Calculated properties

ScIn₂O₂ (space group No. 166) | DFT-r2SCAN | E_form -2.2 eV per atom
Sr₂BeWO₆ (space group No. 225) | DFT-r2SCAN | E_form -2.8 eV per atom